| Compound | Symmetry | System | Theory | Remark | Result |
|---|---|---|---|---|---|
| Ni2MnGa | No. 139 | (001) surface, terminated by a half-occupied layer of MnGa, with 2 Ni beneath | DFT-r2SCAN | - | half the trace of the surface stress tensor (tensile positive) 1.8 N/m |
| hexagonal lanthanum(III) oxide | - | Al-Zr pair (Al(La)–Zr(La)) | DFT-HSE06 | the host may rearrange around Al_La–Zr_La(+2) | complex binding energy (Al(La)• + Zr(La)• -> (Al(La)–Zr(La))••, > 0 is attractive) 0.16 eV |
| orthorhombic-I hafnium dioxide | No. 61 | substitutional Sc on the Hf site | r²SCAN with HSE06 band edges | - | (0/1−) thermodynamic transition level above the valence band edge 0.97 eV; (0/1−) thermodynamic transition level below the conduction band edge 5.00 eV |
| triclinic Mn4Al11 | - | (010) surface, terminated by a half-occupied layer of Al, with Al and Mn beneath | DFT-r2SCAN | - | μ_loc (topmost Mn atoms) 3.46 Bohr magnetons |